V-Pd-Cu compound VPd<sub>2</sub>Cu (P4/mmm)
functional: PBEsol+SOC
DOS within ~0.2 eV of E<sub>F</sub>: 0.860 states/eV per atom

Ti-Zn-Ga compound TiZn<sub>2</sub>Ga (P4/mmm)
functional: PET-OMat-S (machine-learned potential)
formation energy: -0.3 eV/atom

Be2Hg4TeSe5 (Cm)
functional: PBEsol
remark: without LO-TO splitting
highest-frequency Γ mode without LO–TO splitting: 492 cm⁻¹

Mg-Sc-Au compound MgSc<sub>2</sub>Au (Fm-3m)
functional: PET-OMAD-S (machine-learned potential)
minimum optical phonon frequency ω<sub>min</sub> at the Γ point (imaginary modes negative): 77.20 cm⁻¹

YAgTe2 (P-3m1)
functional: DD-r2SCANH
calculated lowest direct bandgap: 1.915 eV

La2ZnHfO6 (R-3)
functional: HSE06
formation energy: -3.2 eV/atom

Fe-Pd-Pt compound FePd<sub>2</sub>Pt (P4/mmm)
functional: HSE06
calculated energy gap: 0.0 eV

Ca-Zn-Ag compound Ca<sub>8</sub>Zn<sub>3</sub>Ag (P422)
functional: PET-MAD-S 1.6 (machine-learned potential)
remark: without LO-TO splitting
highest-frequency Γ mode without LO–TO splitting: 174 cm⁻¹